{"formula": "beta-Ga2O3", "sg": "C2/m, no. 12", "case": "(Be_{Ga}–Ti_{Ga}) defect complex, charge +1, spin 1/2, on the Ga site with 4 O at a mean 1.84 Å and the Ga site with 6 O at a mean 2.00 Å, about Cs symmetry, nucleus: O with 1 Be at 1.59 Å and 2 Ga at 1.83 to 1.94 Å, 2.68 Å from the atom with the most spin, mean of 2 alike", "xc": "hybrid DFT (HSE06)", "p-projected spin magnetization within the atom's PAW sphere [electrons]": 0.021}
{"formula": "non-crystalline In–Ga–Zn oxide with [In]:[Ga]:[Zn] = 1:3:2", "case": "O atom (bonded to 1 In, 1 Ga and 1 Zn; 3.60 Å from the defect) at an O vacancy holding two H (charge 0; as two H on metals; the missing O was bonded to 1 Ga and 3 Zn; nearest metals Zn at 1.7 Å, Zn at 2.0 Å, Ga at 2.3 Å, Zn at 2.9 Å and Ga at 3.2 Å)", "xc": "LAK on r2SCAN geometries", "remark": "such values missed their lab check; a learned potential made the glass", "¹⁷O C_Q [MHz]": 5.32}
{"formula": "Pt(CH2CHCH2)2(g) + H2O2(g) → Pt(s) + 2 CH2CCH2(g) + 2 H2O(g)", "xc": "optB88-vdW//rev-vdW-DF2", "remark": "this method missed its lab check, putting depositions too far uphill", "reaction energy (electronic) [eV]": -1.67, "ΔG at 200 °C with each gas at 1 bar [eV]": -3.41, "ΔG at 300 °C with each gas at 1 bar [eV]": -3.74, "ΔG at 400 °C with each gas at 1 bar [eV]": -4.06}
{"formula": "N diffusion along the Mo(110)/β-Si3N4(0001) coincidence interface", "case": "15:2 surface unit cells, twist angle 19.5°, in-plane strain in Si3N4 of 3.6% and 1.5%", "xc": "RPBE", "remark": "the same calculation in r2SCAN missed its lab check; an idealized interface", "barrier to interstitial diffusion of N along [-111] [eV]": 2.47, "barrier to interstitial diffusion of N along [1-12] [eV]": 2.17}
{"formula": "elementary step CH3CH(CH3)OH* ⟶ CH3CH(CH2)OH* + H* on a Ru(0001) surface precovered with 4-isopropyltoluene at 0.6 nm⁻²", "case": "1.59 nm² cell, cymene: p-cymene", "xc": "r2SCAN+rVV10//rev-vdW-DF2", "remark": "the same calculation in rev-vdW-DF2 missed its lab check on clean surfaces' barriers; the clean surface's cell may differ in width", "ΔE_a,app (covered − clean), with gas-phase reference states [eV]": 0.18}
{"formula": "an extra Rh atom in amorphous SrTiO3", "case": "Fermi level at mid-gap", "xc": "PBEsol on r2SCAN geometries", "remark": "not checked against measurements; a learned potential made the glass", "energetically favoured charge state [e]": 1}
{"formula": "freestanding HfO2 membrane with (101) faces and 5 cation layers, derived from the tetragonal P42/nmc polymorph", "case": "(a, b, c) = (3.6, 3.6, 5.2) Å for indexing, 2:1 F-for-O exchange on both faces, 4 O replaced per face per 45 Å² cell", "xc": "one-shot HSE06 on r2SCAN+rVV10 orbitals and geometries", "remark": "not checked against measurements; it may have no barrier to the lower form; only metastable; the k-mesh can miss a band edge", "χ (bulk CBM, two-surface average) [eV]": 2.65}
{"formula": "Al1 N1", "case": "(Zn_{Al}–Zr_{Al}) defect complex, charge -1, spin 1/2, about Cs symmetry, nucleus: Al with 4 N at 1.86 to 1.91 Å, 3.32 Å from the atom with the most spin, mean of 2 alike", "xc": "DD-PBE0 on HSE06 geometries", "quadrupole coupling constant C_Q(²⁷Al) [MHz]": -3.43, "integrated spin magnetization in the atom's Voronoi volume [electrons]": 0.011}
{"formula": "gas-phase dissociation Mo(CO)5(NMe3) → Mo(CO)4(NMe3) + CO", "xc": "PBE0-D3(BJ)//ωB97X-D3(BJ)", "remark": "not checked against measurements", "bond strength (BDE, 0 K) [eV]": 1.57}
{"formula": "solid Ti(C3H9SSi)2(C5H5)2 (C3H9SSi has SMILES C[Si](C)(C)[S-])", "case": "molecular crystal, space group P21/c, 8 formula units per primitive cell", "xc": "rev-vdW-DF2", "remark": "this method missed its lab check on differences between like compounds; this functional's sublimation energies depend on the pseudopotentials", "static sublimation energy without vibrational contributions [kJ/mol]": 140.9, "enthalpy of sublimation at 298 K, estimated as the static sublimation energy minus 2RT [kJ/mol]": 135.9, "E_coh (relative to isolated molecules at the in-crystal geometry) [kJ/mol]": 145.8, "energy change on relaxing an isolated molecule from its crystal geometry [kJ/mol]": -4.9}
{"formula": "Ir(MeCp)(chd) adsorbed on Ir(100)", "case": "chd: 1,3-cyclohexadiene", "xc": "RPBE//rev-vdW-DF2", "remark": "the same calculation in rev-vdW-DF2 missed its lab check on binding energies; an adsorbate's ring lies on the surface, and has nearly left its metal", "harmonic free energy of adsorption at 10 Pa and 200 °C [eV]": -0.39, "harmonic free energy of adsorption at 10 Pa and 300 °C [eV]": -0.07, "harmonic free energy of adsorption at 10 Pa and 400 °C [eV]": 0.25}
{"formula": "Ru1 Si1", "sg": "Pm-3m, no. 221", "case": "tungsten diffusing by the vacancy mechanism, occupying the Si lattice site, associated with a missing Si atom", "xc": "DFT (r2SCAN)", "net atomic charge of W from Bader analysis, lowest-energy state [e]": 1.06, "μ(W) in the lowest-energy state [μ_B]": 0, "ΔV_rel (ground state) [Å³]": 0.9, "closest W-Ru contact in the lowest-energy structure [Å]": 2.54, "closest W-Si contact in the lowest-energy structure [Å]": 2.91}
{"formula": "α-cristobalite SiO2(101) surface with 4.9 single silanol groups per nm²", "case": "band of the antisymmetric C-H stretch of CH3 bonded to N (the lower in wavenumber of 2 such; 7 modes per cell) at the reacting site after the step Mg-O-H* + Hf(NMe2)4 → Mg-O-Hf(NMe2)3* + HNMe2 (earlier: MgCp2 binds at O-H and loses Cp as CpH, then H2O replaces the grafted group's Cp with OH, releasing CpH), in-plane cell area of 1.6 nm²", "xc": "rev-vdW-DF2", "remark": "the product may have lower forms", "bond length averaged over the stretching bonds [Å]": 1.110}
{"formula": "Al(Me-amd)I adsorbed on Al-terminated NiAl(100)", "case": "Me-amd: N,N'-dimethylacetamidinate", "xc": "r2SCAN+rVV10//rev-vdW-DF2", "remark": "the same calculation in rev-vdW-DF2 missed its lab check; some starts fell apart, so it may be short-lived", "energy of formation from Al(s), CH4(g), NH3(g), HI(g) and H2(g) [eV]": -0.21}
{"formula": "PtCl2(CO)2 adsorbed on Si-terminated PtSi(011) (b < a < c) precovered with 15.8 Si nm⁻²", "case": "in-plane cell area 1.58 nm²", "xc": "rev-vdW-DF2", "remark": "this method missed its lab check on clean surfaces; the surface itself rearranges; an adsorbed state may be short-lived; a pose with a barely broken bond is lower; it may split as it lands; the search may have missed a lower arrangement of the layer; the clean surface was searched harder than the layer", "ΔE_ads relative to the clean surface (positive = weaker adsorption) [eV]": 0.28}
{"formula": "reactant complex of the gas-phase ligand exchange Pt(acac)2 + BCl3 → Pt(acac)Cl + BCl2OC(CH3)(CHC(CH3)(O))", "case": "singlet; acac: acetylacetonate", "xc": "ωB97X-D3(BJ)", "Pt–O distance (bond broken in the reaction) [Å]": 2.02, "Mayer bond order of the Pt–O bond broken in the reaction": 0.90, "B–Cl distance (bond broken in the reaction) [Å]": 1.82, "Mayer bond order of the B–Cl bond broken in the reaction": 1.13, "distance between the Pt and Cl atoms that become bonded in the reaction [Å]": 3.18, "Mayer bond order for the platinum–chlorine bond established in the course of the reaction": 0.09}
{"formula": "B1 Mo1", "sg": "I41/amd, no. 141", "xc": "r2SCAN with spin–orbit coupling", "remark": "not checked against measurements", "ρ₀λ product along a (constant mean free path approximation) [×10⁻¹⁶ Ω m²]": 9.30, "(ρ₀λ)_c, constant mean free path [×10⁻¹⁶ Ω m²]": 14.1, "directionally averaged resistivity–mean free path product, constant-λ approximation [×10⁻¹⁶ Ω m²]": 10.5}
{"formula": "amorphous ternary oxide containing indium and zinc in a mole ratio of 1 to 5", "case": "O atom (bonded to 4 Zn; 2.90 Å from the defect) at an O vacancy (charge 0; the missing O was bonded to 1 In and 3 Zn; nearest metals Zn at 1.7 Å, Zn at 1.9 Å, Zn at 2.0 Å, In at 2.6 Å and Zn at 3.1 Å)", "xc": "DFT (r2SCAN)", "remark": "not checked against measurements; a learned potential made the glass; it may ionize in a larger cell; with the core hole its sign may differ", "initial-state O 1s core-level binding energy shift relative to the O average in the defect-free film [eV]": 0.16, "O 1s binding energy shift without final-state effects, relative to the same atom in the absence of the defect [eV]": 0.07}
{"formula": "Ge(OH)–OGeOH + H3O⁺(aq) (Ge–O acid hydrolysis, GeO cluster model)", "case": "with 3 extra explicit water molecules and 1 M etchant, via an associative route", "xc": "r2SCAN-D4/SMD//B3LYP-D4", "remark": "this method missed its lab check", "Gibbs free energy of the reactant complex relative to the separated reactants at 25 °C [kJ/mol]": 16.4, "relative Gibbs energy of TS1 (Ge-O formation, 25 °C, separated reactants taken as zero) [kJ/mol]": 21.8, "relative Gibbs energy of intermediate 1 (adduct, 25 °C, separated reactants = 0) [kJ/mol]": -10.8, "Gibbs energy ΔG of transition state 2 (transfer of hydrogen) relative to the infinitely separated reactants at 25 °C [kJ/mol]": -4.5, "second-intermediate free energy referenced to the free reactants (adduct, 25 °C) [kJ/mol]": -11.8, "free energy of adduct intermediate IM3 with respect to the isolated reactants at 25 °C [kJ/mol]": 13.8}
{"formula": "Sc on the Zr sublattice at the 180° domain boundary on (010) in polar orthorhombic ZrO2 (Pca2_1, No. 29)", "case": "locally Pbca wall with tetragonal-mode reversal but no polar-layer shift, moving with O going through the metal plane, one q = -1 defect per 54 Å² of wall, located at (0, 0, 0) in the non-polar parent cell", "xc": "PBEsol on r2SCAN+rVV10 geometries", "remark": "not checked against measurements; uncorrected for its images' field, which can attract the wall", "activation energy for the domain wall to step through the defect (easier direction) [eV]": 0.692, "domain-wall step barrier through the defect, harder direction [eV]": 0.693, "overall activation energy for the domain wall to cross the defect, easier direction [eV]": 0.692, "E_a for domain-wall motion past the defect (overall, hard direction) [eV]": 0.693}
{"formula": "4H-SiC", "case": "(Be_{Si}–Mg_{Si}) defect complex, 4H polytype, charge 0, spin 1, on the hexagonal site of Si and the hexagonal site of Si, about C1 symmetry, nucleus: C with 3 Si at 1.86 to 1.90 Å, 5.52 Å from the atom with the most spin", "xc": "hybrid DFT (HSE06)", "remark": "may be spin-contaminated", "smallest-magnitude principal value of the ¹³C hyperfine tensor [MHz]": -7.12, "¹³C hyperfine tensor eigenvalue with the second-largest absolute value [MHz]": -7.48, "principal ¹³C hyperfine coupling constant of largest magnitude [MHz]": -52.9, "core contribution to A_iso(¹³C) [MHz]": 17.3}
{"formula": "Al3 N4 Y1", "sg": "Cm, no. 8", "case": "Re_{Y}, ordered alloy", "xc": "DFT (r2SCAN)", "remark": "the spin is unsure", "unpaired-electron count n_unp at a net charge of +4": 0.0, "unpaired-electron count n_unp at a net charge of +3": 1, "unpaired-electron count n_unp at a net charge of +2": 2, "unpaired-electron count n_unp at a net charge of +1": 1, "Re local moment for q = +3 (PAW sphere) [μ_B]": 0.74, "Re local moment for q = +2 (PAW sphere) [μ_B]": 1.36}
{"formula": "Al", "sg": "Fm-3m, no. 225", "case": "random distribution of Cu on the Al sublattice, mean over directions with stationary atoms, 5.8 defects for every 100 sites of the host lattice", "xc": "r2SCAN + Kubo-Greenwood on PBEsol geometries", "ρ_res [micro-ohm cm]": 3.6, "specific residual resistivity of the defects ρ_0/c [μΩ cm per % of sites]": 0.62}
{"formula": "amorphous ternary oxide containing indium and gallium in a mole ratio of 2 to 1", "case": "Ga atom (neighbours O at 1.80, 1.88 and 1.91 Å; H at 1.74 Å; nearest metal In at 3.21 Å; 1.74 Å from the defect) at an O vacancy holding two H (charge +2; as one H on metal and a hydroxyl; the missing O was bonded to 2 In and 1 Ga; nearest metals Ga at 1.9 Å, In at 2.2 Å, In at 2.2 Å, In at 3.4 Å and In at 3.7 Å)", "xc": "r2SCAN ΔSCF", "remark": "not checked against measurements; a learned potential made the glass; without the cell's charged background, about 0.2 eV higher per unit of positive charge", "ΔBE(Ga 2p) relative to the Ga mean in the defect-free film [eV]": 0.51}